DFT results

1. trigonal Ag$_2$In$_3$ (P$\bar{3}$m1, #164): MACE-MPA-0 (machine-learned potential) K$_0$ 46 GPa
2. monoclinic Cd$_3$ZnSeSTe$_2$ (Cm, #8): r2SCAN K$_0$ 50 GPa
3. tetragonal GeC$_3$Si$_{12}$ (I$\bar{4}$m2, #119): PET-MAD-S 1.6 (machine-learned potential) K$_0$ 113 GPa
4. cubic Li$_4$Zn$_4$AsP$_3$ (P$\bar{4}$3m, #215): PET-OMat-S (machine-learned potential) K$_0$ 57 GPa
5. Sc3InN4 (Pm-3m): MS2 K$_0$ 208 GPa
6. InSb (P4/mmm): r2SCAN K$_0$ 51 GPa; vs observed: InSb (zincblende, F-43m): bulk modulus 47 GPa
7. zinc-blende AlSb: r2SCAN K$_0$ 56 GPa; vs observed: bulk modulus 59.3 GPa (sphalerite, 300 K, from elastic constants, ultrasonic wave propagation)
8. trigonal Sn$_8$Ge$_4$Pb$_3$Si (P3m1, #156): PET-OMAD-S (machine-learned potential) K$_0$ 43 GPa
9. cubic Pt$_7$Au (Fm$\bar{3}$m, #225): EAM (force field) K$_0$ 267 GPa
10. cubic diamond (C): r2SCAN K$_0$ 451 GPa; vs observed: bulk modulus 442 GPa (cubic, 298 K)
11. orthorhombic InGa$_2$Sb$_3$ (Imm2, #44): PET-MAD-S 1.6+D3(BJ) (machine-learned potential) K$_0$ 47 GPa
12. HfZrSnGeO8 (Pmmm): MACE-MPA-0 (machine-learned potential) K$_0$ 190 GPa
13. trigonal Pb$_2$GeSi$_3$C$_6$ (P31m, #157): PBEsol K$_0$ 166 GPa
14. Ge2N2O (Cmc21): MACE-MPA-0+D3(BJ) (machine-learned potential) K$_0$ 85 GPa
15. trigonal MnFeNi (P3m1, #156): MEAM (force field) K$_0$ 164 GPa
16. Na2BaCdSb2 (Pmc21): r2SCAN K$_0$ 29 GPa
17. orthorhombic HfSnS$_4$ (Imma, #74): PET-OMat-S (machine-learned potential) K$_0$ 37 GPa
18. MoWO6 (Amm2): PBE+U K$_0$ 119 GPa
19. cubic Mg$_4$Ag$_3$Au (Im$\bar{3}$m, #229): PET-MAD-S 1.6 (machine-learned potential) K$_0$ 73 GPa
20. rhombohedral MoSeTe (R3m, #160): SevenNet-0+D3(BJ) (machine-learned potential) K$_0$ 53 GPa
21. zinc-blende CdTe (F-43m): vdW-DF-cx K$_0$ 47 GPa; vs observed: bulk modulus 42 GPa (cubic ZnS type, mean cation polyhedral modulus, equals crystal's by symmetry)
22. CdZn5S3Se3 (P3m1): PBEsol K$_0$ 68 GPa
23. Ir4Pd4Ge3Si5 (Pm): PET-OMat-S (machine-learned potential) K$_0$ 162 GPa
24. Nb3V (Fm-3m): PET-OMAD-S (machine-learned potential) K$_0$ 148 GPa